At the r2SCAN+rVV10 level, P4 Si2 Sr3 (C2/c, No. 15) (at 600 K) shows a lattice contribution to the thermal conductivity parallel to a of 1.8 W/mK, a lattice thermal conductivity κ_l in the b direction of 1.7 W/mK and a lattice thermal conductivity along the c axis of 1.8 W/mK.
According to r2SCAN+U, MnAlF5 (C2/c) (at 300 K) has a lattice thermal conductivity κ_L of 2.8 W/mK, a monoisotopic lattice thermal conductivity of 2.8 W/mK, a phonon thermal conductivity κ_ph in grains of size 100 nm of 2.6 W/mK, a lattice thermal diffusivity of 1.0 mm²/s, a C_V/V of 2.77 MJ/(m³ K) and a heat-capacity-weighted anharmonic linewidth-to-frequency ratio in percent of 6.2.
At the r2SCAN+rVV10 level, CdCl2-type CdBr2 (R-3m) (at 300 K) shows a lattice contribution to the thermal conductivity parallel to a of 2.5 W/mK, a lattice thermal conductivity κ_l in the b direction of 2.5 W/mK and a lattice thermal conductivity along the c axis of 0.83 W/mK.
According to DFT (r2SCAN), ordered Mg₀.₅Zn₀.₅S (P4̄m2, No. 115) (at 600 K) has a lattice contribution to the thermal conductivity parallel to a of 8.4 W/mK, a lattice thermal conductivity κ_l in the b direction of 8.4 W/mK and a lattice thermal conductivity along the c axis of 6.6 W/mK.